With transition-state theory on r2SCAN+rVV10, we obtain for the reaction N-H* + AlMeCl2 → N-AlCl2* + CH4 (first ligand exchange) on NH₂/NH-terminated β-Si₃N₄(0001) (6.0 and 6.0 nm⁻², respectively) (simulation box cross-sectional area: 1.50 nm2) (remark: this method missed its lab check on barriers) a log10 of the rate constant of crossing the barrier in s⁻¹ (from the adsorbed state, 100 °C) of -6.1, a log10 of the rate constant of crossing the barrier in s⁻¹ (from the adsorbed state, 200 °C) of -1.9, a log10 of the rate constant of crossing the barrier in s⁻¹ (from the adsorbed state, 300 °C) of 0.8 and a log10 of the rate constant of crossing the barrier in s⁻¹ (from the adsorbed state, 400 °C) of 2.7. Calculations on the etch step (*O)2SiF(OH) + HF(g) + NH3(g) → (*O)2SiF2 + H2O(g) + NH3(g) (HF replacing OH, with NH3 as the proton's relay) on α-quartz SiO₂(0001) surface with 9.7 geminal OH groups per nm² (simulation box with 1.44 nm² in-plane area) with transition-state theory on rev-vdW-DF2//r2SCAN+rVV10 (remark: r2SCAN+rVV10 missed its lab check on barriers; a higher saddle may lie on the way; a proton is already shared or passed in the adsorbed state; the products lie above the transition state; the saddle covers only a later part of the step; the saddle may be that of another motion) yield a log10 of the rate constant of crossing the barrier in s⁻¹ (from the adsorbed state, 25 °C) of -0.1 and a log10 of the rate constant of crossing the barrier in s⁻¹ (from the adsorbed state, 250 °C) of 6.1. With transition-state theory on HSE06-D3(BJ)//r2SCAN+rVV10, we obtain for the reaction BCl3 → BCl2* + Cl* (dissociative adsorption) on bare monoclinic HfO₂(1̄11) (simulation box cross-sectional area: 1.31 nm2) (remark: r2SCAN+rVV10 missed its lab check on barriers) a log10 of the rate constant of crossing the barrier in s⁻¹ (from the adsorbed state, 100 °C) of 9.9, a log10 of the rate constant of crossing the barrier in s⁻¹ (from the adsorbed state, 200 °C) of 10.5, a log10 of the rate constant of crossing the barrier in s⁻¹ (from the adsorbed state, 300 °C) of 11.0 and a log10 of the rate constant of crossing the barrier in s⁻¹ (from the adsorbed state, 400 °C) of 11.3.